{"formula": "FeF4", "sg": "I4/m, No. 87", "xc": "r2SCAN+U+rVV10", "ΔEf [eV atom⁻¹]": -2.04}
{"formula": "Ti2CrH6", "sg": "Fm-3m, No. 225", "xc": "r2SCAN", "ΔEf [eV atom⁻¹]": -0.27}
{"formula": "NaLuTe2", "sg": "P63/mmc", "xc": "r2SCAN", "ΔEf [eV atom⁻¹]": -1.47}
{"formula": "Sr2FeInO5", "sg": "Ima2", "xc": "r2SCAN", "ΔEf [eV atom⁻¹]": -2.35}
{"formula": "ReCo", "sg": "Pmma, No. 51", "xc": "PBE", "ΔEf [eV atom⁻¹]": -0.08}
{"formula": "ScTi3B5O", "sg": "Cmcm, No. 63", "xc": "r2SCAN", "ΔEf [eV atom⁻¹]": -1.47}
{"formula": "FeOCl·H2O", "sg": "P2_1, No. 4", "xc": "r2SCAN", "ΔEf [eV atom⁻¹]": -1.19}
{"formula": "Rb3I", "sg": "Pm-3m", "xc": "rev-vdW-DF2", "ΔEf [eV atom⁻¹]": -0.57}
{"formula": "ScCoAl2", "sg": "Cmcm, No. 63", "xc": "r2SCAN", "ΔEf [eV atom⁻¹]": -0.51}
{"formula": "Cu4NbS4Cl", "sg": "I-4", "xc": "r2SCAN+rVV10", "ΔEf [eV atom⁻¹]": -0.64}
{"formula": "2H-NbS2", "xc": "r2SCAN", "ΔEf [eV atom⁻¹]": -1.21, "expt.": "NbS2 (phase not stated): formation enthalpy -356 kJ/mol, or -1.23 eV/atom (298.15 K)"}
{"formula": "NaHgF4", "sg": "I-4m2", "xc": "r2SCAN", "ΔEf [eV atom⁻¹]": -1.75}
{"formula": "LiMnVO5", "sg": "R3, No. 146", "xc": "r2SCAN+U", "ΔEf [eV atom⁻¹]": -2.15}
{"formula": "TlReO4", "sg": "C2/m", "xc": "r2SCAN+rVV10", "ΔEf [eV atom⁻¹]": -1.65}
{"formula": "RbSbTeO6", "sg": "Imma, No. 74", "xc": "r2SCAN", "ΔEf [eV atom⁻¹]": -1.52}
{"formula": "LaVGe", "sg": "P4/nmm, No. 129", "xc": "r2SCAN", "ΔEf [eV atom⁻¹]": -0.56}
{"formula": "Rb2CuCrF6", "sg": "Fm-3m", "xc": "r2SCAN+U", "ΔEf [eV atom⁻¹]": -2.73}
{"formula": "Li4Y2GaSi", "sg": "Pmma, No. 51", "xc": "PBE", "ΔEf [eV atom⁻¹]": -0.36}
{"formula": "HfCo2Zn", "sg": "Fm-3m, No. 225", "xc": "r2SCAN", "ΔEf [eV atom⁻¹]": -0.25}
{"formula": "LiClO4·H2O", "sg": "C2", "xc": "r2SCAN+rVV10", "ΔEf [eV atom⁻¹]": -0.80, "expt.": "LiClO4(H2O)1 (phase not stated): formation enthalpy -166.6 kcal/mol (298 K)"}
{"formula": "Cs3LuF6", "sg": "P2_1/c, No. 14", "xc": "r2SCAN", "ΔEf [eV atom⁻¹]": -3.55}
{"formula": "ScFe6Ge4As2", "sg": "P6/mmm", "xc": "PBE", "ΔEf [eV atom⁻¹]": -0.26}
{"formula": "LaRh4As12", "sg": "Im-3, No. 204", "xc": "r2SCAN", "ΔEf [eV atom⁻¹]": -0.56}
{"formula": "LaGdO3", "sg": "P3m1, No. 156", "xc": "r2SCAN+rVV10", "ΔEf [eV atom⁻¹]": -3.73}